Computed values

Q: What does HSE06 hybrid DFT give for a vacancy of Zn in InGaZnO4 (P2/m) (Ga and Zn ordered in rows, charge +1, spin 1/2, about C1 symmetry, nucleus: In with 6 O at 2.15 to 2.23 Å, 4.69 Å from the atom with the most spin) (remark: the state is in doubt)?
A: The ¹¹⁵In nuclear quadrupole coupling constant is 193 MHz, the η is 0.45 and the spin-up minus spin-down electron count in the atom's Voronoi cell is 0.000 electrons.

Q: What does DD-PBE0 on HSE06 geometries give for Ge on In's site next to N on O's site in bixbyite In2O3 (Ia-3) (charge +1, spin 1/2, on the In site with 6 O at a mean 2.18 Å, about C1 symmetry, nucleus: In with 5 O at 2.13 to 2.32 Å and 1 N at 2.25 Å, 2.25 Å from the atom with the most spin) (remark: this charge is never the stable one)?
A: The ¹¹⁵In nuclear quadrupole coupling constant is 101 MHz and the spin-up minus spin-down electron count in the atom's Voronoi cell is -0.005 electrons.